Calculated properties

According to HSE06 ΔSCF on r²SCAN+rVV10 geometries, an O atom (bonded to C, and to Hf of the surface; O-C 1.18 Å, O-surface Hf 2.43 Å) of intact adsorbed CoCp(CO)2 on OH-terminated m-HfO2(-111) (terminal OH: 2.3 nm⁻², bridging OH: 2.3 nm⁻²) (adsorbed at an areal density of 0.76/nm²) (remark: its lab check passed, but had no case like this; a bond of the surface opens; less sure, as electrons probably drifted into a level that the hole pulls down) has a core-level O 1s binding energy (from the vacuum level of the adsorbate-free surface, calibrated to one measured line) of 538.13 eV and a core-level O 1s binding-energy shift (relative to the substrate's own line) of 2.93 eV.

According to HSE06 ΔSCF on r²SCAN+rVV10 geometries, a surface O atom (bonded to 2 Al, and to Hf of the adsorbate; accepting an H bond from O; level with the adsorbate-free surface's top heavy atom) beside the adsorbed product of the step O-H* + Hf(NEtMe)4 → O-Hf(NEtMe)3* + HNEtMe on surface-hydroxylated (0001) α-Al2O3 (areal density of bridging OH = 15.3 nm⁻²) (adsorbed at an areal density of 0.73/nm²) (remark: its lab check passed, but had no case like this; the product may have lower forms) has a core-level O 1s binding energy (from the vacuum level of the adsorbate-free surface, calibrated to one measured line) of 533.27 eV and a core-level O 1s binding-energy shift (relative to the substrate's own line) of -0.88 eV.

At the HSE06 ΔSCF on r²SCAN+rVV10 geometries level, a surface O atom (bonded to H and Si, and to Al of the adsorbate; donating an H bond to O; 0.1 Å below the adsorbate-free surface's top heavy atom) beside the adsorbed product of the step O-SiMe3* + AlMe3 → O-AlMe2* + SiMe4 (earlier: SiMe3(NMe2) binds at O-H and loses NMe2 as HNMe2) on α-cristobalite SiO2(101) surface with 4.9 single silanol groups per nm² (adsorbed at an areal density of 0.61/nm²) (remark: its lab check passed, but had no case like this; the product may have lower forms) shows a core-level O 1s binding energy (from the vacuum level of the adsorbate-free surface, calibrated to one measured line) of 539.75 eV and a core-level O 1s binding-energy shift (relative to the substrate's own line) of 1.80 eV.